First-principles data

Compound & System & Functional & Remark & Result \\
\hline
pristine Al(111) & surface Al atom (bonded to 8 Al, and to Co of the adsorbate; 0.2 Å above the adsorbate-free surface's top heavy atom; one of 2 alike) beside the adsorbed product of the step CCTBA → CO* + C11H10Co2O5* (CCTBA dissociates at its Co-C bond), adsorption density 0.91 nm⁻² & RPBE ΔSCF on r²SCAN+rVV10 geometries & its lab check passed, but had no case like this; the product may have lower forms & BE(Al 2p3/2) relative to the Fermi edge with single-line experimental calibration 72.86 eV; Al 2p3/2 binding energy shift relative to the substrate peak 0.21 eV \\
bare AlN(10-10) & surface Al atom (bonded to 3 N, and to O of the adsorbate; level with the adsorbate-free surface's top heavy atom; Al-N 1.78 to 1.90 Å, Al-adsorbate O 1.87 Å; one of 2 alike) beside reacted dicobalt hexacarbonyl tert-butylacetylene (rearranged), coverage 0.59 per nm² & PBEsol ΔSCF on r²SCAN+rVV10 geometries & its lab check passed, but had no case like this; its calibration, in a metal, may not carry over; other products may be lower & Al 2p3/2 binding energy (referenced to the vacuum level of the adsorbate-free surface, calibrated to one measured line) 77.76 eV \\
surface-hydroxylated (0001) α-Al$_{2}$O$_{3}$ (areal density of bridging OH = 15.3 nm⁻²) & Al atom (in C4H10AlO; bonded to O and C, and to 2 O of the surface) of the adsorbed product of the step O-AlEt2* + H2O2 → O-AlEt(OEt)* + H2O (earlier: AlEt3 monomer binds at O-H and loses Et as C2H6), adsorption density 0.73 nm⁻² & HSE06 ΔSCF on r²SCAN+rVV10 geometries & its lab check passed, but had no case like this; its calibration, in a metal, may not carry over; the product may have lower forms & Al 2p3/2 binding energy (referenced to the vacuum level of the adsorbate-free surface, calibrated to one measured line) 77.33 eV \\